Within r2SCAN+U, C-type CrP3O9 (Cc) is found to have a mean electron effective mass of 36.00 m_e. Within r²SCAN, La$_5$Rh$_2$O$_{12}$ (C2/m) is found to have a mean electron effective mass of 34.00 m_e. CaLaAgS$_3$ (Cmcm) was studied in r²SCAN, where its mean electron effective mass equals 1.20 m_e. NaAgCu2Cl4 (I-42m) was studied in r²SCAN, where its mean electron effective mass equals 0.36 m_e. Within r2SCAN+rVV10, BiOS (I4/mmm) is found to have a mean electron effective mass of 0.34 m_e. Tl$_2$Zn(H$_2$P$_2$O$_7$)$_2$·2H$_2$O (P$\bar{1}$) was studied in r²SCAN, where its mean electron effective mass equals 1.10 m_e. Tl$_2$OsO$_2$F$_4$ (C2/m) was studied in r²SCAN, where its mean electron effective mass equals 1.80 m_e. Within r²SCAN, hafnium(IV) nitride (Hf$_3$N$_4$) (R$\bar{3}$m) is found to have a mean electron effective mass of 0.64 m_e. Nb$_3$P$_6$TeO$_{24}$ (R3) was studied in r²SCAN, where its mean electron effective mass equals 5.60 m_e. Within r2SCAN+U, BaSr$_2$Cr$_2$O$_8$ (C2) is found to have a mean electron effective mass of 8.80 m_e. Cu$_2$TiS$_3$ (P2$_1$/m) was studied in r2SCAN+rVV10, where its mean electron effective mass equals 1.10 m_e. Ca$_2$ZnSb$_2$ (Pnma) was studied in r2SCAN+rVV10, where its mean electron effective mass equals 0.34 m_e. Within r²SCAN, Ag(AsF$_6$)F (Pnma) is found to have a mean electron effective mass of 1.90 m_e. Within r²SCAN, K$_2$TlPu$_3$O$_{12}$ (R$\bar{3}$m) is found to have a mean electron effective mass of 2.50 m_e. Y$_2$Pt$_2$O$_7$ (Fd$\bar{3}$m) was studied in r²SCAN, where its mean electron effective mass equals 1.20 m_e. AgHg(BF$_4$)F$_2$ (P1) was studied in r2SCAN+rVV10, where its mean electron effective mass equals 0.78 m_e. monoclinic tungsten dioxide was studied in r2SCAN+U, where its mean electron effective mass equals 1.60 m_e. Na$_2$Cr$_2$TiS$_6$ (C2/m) was studied in r²SCAN, where its mean electron effective mass equals 3.60 m_e. Na$_2$NpSnO$_6$ (P2$_1$/c) was studied in r²SCAN, where its mean electron effective mass equals 2.20 m_e. Rb$_4$Pa$_3$NpS$_{12}$ (Im$\bar{3}$m) was studied in r2SCAN+rVV10, where its mean electron effective mass equals 1.60 m_e. Within r2SCAN+rVV10, Ba3Zr2S7 (P42/mnm) is found to have a mean electron effective mass of 0.35 m_e. Within r²SCAN, CeYO2Se (Cm) is found to have a mean electron effective mass of 2.10 m_e. GaICl (C2/m) was studied in r2SCAN+rVV10, where its mean electron effective mass equals 0.77 m_e. spinel MnSc$_2$Se$_4$ was studied in r²SCAN, where its mean electron effective mass equals 0.68 m_e.